DFT results

| Formula | Symmetry | System | Theory | Remark | Result |
|---|---|---|---|---|---|
| Ba2SnSe2S2 | Ama2, no. 40 | - | r2SCAN+rVV10 | - | net spin moment 0.00 μB per atom |
| ScV3O9 | C2/c, no. 15 | - | r2SCAN+U | - | net spin moment 0.00 μB per atom |
| MgP2 | Pna2_1, no. 33 | temperature: 300 | HSE06 | - | highest principal lattice thermal conductivity at room temperature from the Peierls–Boltzmann equation with the HSE06 hybrid functional 16.08 W/mK; HSE06-BTE average κ_lat at room temperature with no isotope scattering 13.77 W/mK; τ_4ph⁻¹/τ_tot⁻¹ for heat-carrying phonons at room temperature (HSE06, Boltzmann equation) 7.3 %; mean free path above which phonons carry half of the heat at room temperature (Boltzmann transport, HSE06) 133.9 nm; lattice contribution to the a-axis thermal conductivity at room temperature (HSE06 + BTE) 11.70 W/mK; lattice contribution to the thermal conductivity along b at room temperature (Boltzmann transport, HSE06 hybrid functional) 13.08 W/mK |
| inverse trirutile Cr2WO6 | P4_2/mnm, no. 136 | - | r2SCAN+U with the gap of HSE06, with independent particles | - | film extinction coefficient at 248 nm 0.69; index of refraction of the film at 248 nm 2.74 |
| MgAl (110) | P4/mmm, no. 123 | - | r2SCAN | - | surface energy 0.88 J/m² |
| YCuSeS | P3m1, no. 156 | - | HSE06 | - | highest principal lattice thermal conductivity at room temperature from the Peierls–Boltzmann equation with the HSE06 hybrid functional 3.14 W/mK |
| TlBaAg2Te4 (001) | I4mm, no. 107 | - | r2SCAN+rVV10 | - | surface energy 0.31 J/m² |
| RbLaF4 | Pnma | - | HSE06 | - | lattice contribution to the a-axis thermal conductivity at room temperature (HSE06 + BTE) 1.66 W/mK; lattice contribution to the thermal conductivity along b at room temperature (Boltzmann transport, HSE06 hybrid functional) 2.27 W/mK; HSE06 lattice thermal conductivity κ_lat in the c direction at room temperature from the phonon Boltzmann equation 1.14 W/mK; mean free path above which phonons carry half of the heat at room temperature (Boltzmann transport, HSE06) 10.7 nm; HSE06-BTE average κ_lat at room temperature with no isotope scattering 1.69 W/mK; τ_4ph⁻¹/τ_tot⁻¹ for heat-carrying phonons at room temperature (HSE06, Boltzmann equation) 8.0 % |
| AgCuCdGeSe4 (103) | I-4, no. 82 | - | r2SCAN | - | surface energy 0.38 J/m² |
| ZnO | Fm-3m, no. 225 | temperature: 300, mass of: Zn, mass: 24.3 | Boltzmann equation in PET-MAD, on a structure that the potential relaxed and DFT didn't, with Zn's mass set to 24.3 | - | wave-like tunneling fraction of κL at room temperature from the Boltzmann transport equation with a machine learning potential and one element's atomic mass altered 3.00 %; MLP-BTE ratio of four-phonon to total scattering for heat-conducting modes at room temperature, with the mass of one atomic species altered 17.0 %; phonon mean free path at 50% cumulative lattice thermal conductivity at room temperature (BTE, machine-learning potential, one element's mass changed) 11.3 nm; a-axis lattice thermal conductivity at room temperature (BTE, machine-learned potential, atomic mass of one element modified) 20.25 W/mK; κL along b at room temperature (BTE, MLIP, one element's mass modified) 20.25 W/mK; κ_lat,c (300 K, BTE, ML potential, mass substitution on one element) 20.25 W/mK |
| Ag2CuAsS4 | I-4, no. 82 | - | HSE06 | - | calculated minimum direct band gap 1.34 eV |
| Ta5V (010) | Cmmm, no. 65 | - | PBEsol | - | surface energy 2.53 J/m² |
| MnCr2O8 | P-3, no. 147 | - | r2SCAN+U | the magnetic order is undecided | net spin moment 0.27 μB per atom |
| NbN (11-22) | P-62m, no. 189 | - | r2SCAN | - | surface energy 2.54 J/m² |
| HfTi2O6 | C2/m | (10-1) surface | r2SCAN | - | ionization potential 7.22 eV |
| ZrV2O6 | Cm, no. 8 | - | r2SCAN | - | enthalpy of formation -2.93 eV/atom |
| C49 HfSi2 | Cmcm, no. 63 | - | phonons alone in PBEsol, at 300 K | - | electronic mean free path ℓ at room temperature 15.1 nm |
| Ruddlesden–Popper Sr3Ti2O7 | - | temperature: 300 | Boltzmann equation in PET-MAD, on a structure that the potential relaxed and DFT didn't | - | relative coherence contribution to the lattice thermal conductivity at room temperature (BTE, machine-learned potential) 20.11 %; proportion of heat-carrying phonon scattering due to 4-phonon interactions at room temperature (Peierls-Boltzmann equation, machine-learning force field) 13.2 %; Λ at κ_cum/κL = 0.5 (MLP-based phonon BTE, 300 K) 3.4 nm; phonon thermal conductivity along a at room temperature from the BTE with MLIP force constants 5.33 W/mK; MLIP-based phonon thermal conductivity in the b direction at room temperature from Boltzmann transport theory 5.33 W/mK; lattice contribution to the c-axis thermal conductivity at room temperature from Boltzmann transport theory with a machine learning potential (MLP) 3.08 W/mK |
| Sc2SnTe4 | C2/m | - | HSE06 with spin-orbit coupling | - | E_inv (HSE06, negative for inverted bands) 0.99 eV; Eg (HSE06+SOC) 0.17 eV; HSE06 topological band gap 0.00 eV |
| Ca2Bi2Se5 | P-3m1, no. 164 | - | HSE06 | - | enthalpy of formation -1.19 eV/atom |
| Y3TaPd12 | P4/mmm | - | r2SCAN | - | mass density 10.75 g/cm^3; energy relative to competing phases 0 meV atom⁻¹; E_coh per atom 5.13 eV/atom; Fermi-level density of states 0.18 per eV per atom |
| HgCd2Te3 | Cc, no. 9 | - | r2SCAN | - | mass density 6.34 g/cm^3; energy relative to competing phases 4 meV atom⁻¹; E_coh per atom 2.01 eV/atom |
| Ni6Sn2Sb | I4mm | - | r2SCAN+rVV10 | - | mass density 9.03 g/cm^3; energy relative to competing phases 115 meV atom⁻¹; E_coh per atom 4.44 eV/atom; Fermi-level density of states 0.51 per eV per atom |
| ZrNb3In2C2 | P3m1, no. 156 | - | r2SCAN | - | rigidity modulus 100 GPa; Young's modulus (Y) 248 GPa |
| L-Mg2NF | - | - | r2SCAN, with a whole hole | - | full-core-hole (FCH) N 1s photoabsorption cross section at the lowest-energy peak 1.414 Mb; position of the first N K-edge XANES peak (full core hole) 399.51 eV; first-inflection energy of the nitrogen K absorption edge with a full 1s core hole 398.9 eV; N K-edge XANES main peak position with a full core hole 402.9 eV |
| CuHg3Se4 | I-42m, no. 121 | - | PBEsol | - | net spin moment 0.00 μB per atom |
| Al4Sb3P | I-42m, no. 121 | temperature: 300 | Boltzmann equation in PET-MAD, on a structure that the potential relaxed and DFT didn't | - | relative coherence contribution to the lattice thermal conductivity at room temperature (BTE, machine-learned potential) 0.00 %; proportion of heat-carrying phonon scattering due to 4-phonon interactions at room temperature (Peierls-Boltzmann equation, machine-learning force field) 16.0 %; Λ at κ_cum/κL = 0.5 (MLP-based phonon BTE, 300 K) 416.2 nm; phonon thermal conductivity along a at room temperature from the BTE with MLIP force constants 29.99 W/mK; MLIP-based phonon thermal conductivity in the b direction at room temperature from Boltzmann transport theory 29.99 W/mK; lattice contribution to the c-axis thermal conductivity at room temperature from Boltzmann transport theory with a machine learning potential (MLP) 27.27 W/mK |
| Li2Y4InGe4 | C2/m | (60-1) surface | r2SCAN | - | surface energy 1.04 J/m² |
| Rb2HgSnTe4 | I-42m, no. 121 | - | HSE06 | - | enthalpy of formation -0.68 eV/atom |
| Cs2PaF7 | C2/c | - | HSE06, on the structure from r2SCAN | - | ion-clamped dielectric constant from the HSE06 hybrid functional 2.40 |
| chalcostibite CuSbS2 | Pnma, no. 62 | gap: HSE06, wavelength: 589, thickness: 500 | r2SCAN+rVV10 | - | calculated EP at the smallest direct gap 0.14 eV |
| Pd3Se4 | R-3m, no. 166 | - | optB86b-vdW | - | calculated energy gap 0.00 eV |